Simulation summary

PBEsol+DMFT run on MnIr2Sn (Fm-3m) finished: largest lasting moment of a d shell in the paramagnet = 3.896 μB, largest instantaneous moment of a d shell = 4.000 μB
PBEsol+DMFT run on Fe2Cu3Ge (P63/mmc) finished: largest lasting moment of a d shell in the paramagnet = 2.321 μB, largest instantaneous moment of a d shell = 2.610 μB